First-principles data

* AlB2-type chromium diboride, +2% isotropic strain within the (0001) plane: WC net spin moment 0.22 μB per atom
* oxygen (P4$_{2}$/mnm, #136), 4 GPa: r2SCAN+D4 max. atomic spin moment m$_{s}$ 0.829 Bohr magnetons, median of the energy distribution of optical transitions 15.35 eV
* MoMn$_{3}$Pd$_{12}$ (P4/mmm, #123), 6 GPa: r2SCAN net spin moment 0.90 μB per atom
* Zr$_{2}$TiMg$_{3}$ (P4/mmm, #123): r2SCAN DOS within ~0.2 eV of E$_{F}$ 0.641 states/eV per atom
* Pd$_{2}$Mn (Pnma, #62): PET-OMat-S (machine-learned potential) (remark: not the ground state) cell volume per atom 15.1 Å3/atom
* ordered KAl$_{0.5}$Ga$_{0.5}$S$_{2}$ (C2, #5): PBEsol density 2.102 g/cm³, nearest-neighbor distance averaged over all atoms 2.475 angstrom, lattice constant a 11.91 angstrom, unit-cell parameter b 7.006 angstrom, lattice parameter c 5.909 angstrom, cell angle beta (conventional cell) 103.7 °
* Ir$_{2}$Ga$_{2}$Ge (P-3m1, #164): PBEsol (remark: doubtful: it relaxed to a cell whose proportions differ from the given one's by over 8%) DOS within ~0.2 eV of E$_{F}$ 0.495 states/eV per atom
* YbMn2Ge2 (I4/mmm), -0.8% biaxial strain in the (001) plane: r2SCAN (remark: not the ground state; doubtful: two programs disagree under PBEsol) DOS within ~0.2 eV of E$_{F}$ 0.412 states/eV per atom
* NiAs-type scandium monotelluride, -1.5% isotropic strain within the (10-10) plane: LAK DOS within ~0.2 eV of E$_{F}$ 0.794 states/eV per atom, strain-induced change in total energy 4.751 meV/atom, average in-plane normal stress (+ tensile, − compressive) -1.594 GPa
* Rb2AgYF6 (Fm-3m): r2SCAN theoretical smallest direct gap 3.490 eV
* cadmium titanium oxide (Pmc2$_{1}$, #26): MACE-MPA-0 (machine-learned potential) energy relative to the Pna21 phase 1.51 meV/atom
* Sc$_{5}$PdGe$_{4}$ (P4/mmm, #123): vdW-DF2 DOS within ~0.2 eV of E$_{F}$ 0.908 states/eV per atom
* Co2Ag2Cu3 (Cm): LDA DOS within ~0.2 eV of E$_{F}$ 0.759 states/eV per atom, spin polarization around the Fermi energy -56.56 %, max. atomic spin moment m$_{s}$ 1.487 Bohr magnetons
* NpPd2Si2 (I4/mmm): rMS-RPBEl (remark: not the ground state) cell volume per atom 16.8 Å3/atom
* ordered CoAsTe$_{0.75}$Se$_{0.25}$ (R3, #146): r2SCAN theoretical smallest direct gap 0.744 eV
* V3Ta5 (P4/mmm): MACE-MPA-0 (machine-learned potential) cell volume per atom 16.3 Å3/atom
* scandium oxybromide (C2/m, #12): HSE06+D3(BJ) (remark: doubtful) harmonic average of the effective mass of holes over crystal directions 1.218 m_e
* Mo3Pd (Pm-3n): HISS theoretical energy gap 0.00 eV
* KCs3I4 (Cmmm), on the lattice of KTl3I4: PBEsol nearest-neighbor distance averaged over all atoms 3.386 angstrom, mean distance d$_{avg}$ of the 6 nearest atoms from the Cs site 3.512 angstrom
* CaCu2As2 (P4/nmm): PBEsol (remark: doubtful) 589 nm extinction coefficient 2.092
* SbGaSeTe$_{2}$ (R3m, #160): rev-vdW-DF2 heat of formation -0.20 eV/atom
* TiZr$_{2}$S$_{5}$Se (Cm, #8): PBE0 theoretical smallest direct gap 2.029 eV, median of the energy distribution of optical transitions 5.190 eV
* TaW2 (Cmmm): PBEsol heat of formation -0.10 eV/atom
* Sr$_{3}$Ni$_{2}$O$_{5}$ (Immm, #71): PBEsol DOS within ~0.2 eV of E$_{F}$ 0.544 states/eV per atom, spin polarization around the Fermi energy -56.76 %, max. atomic spin moment m$_{s}$ 0.315 Bohr magnetons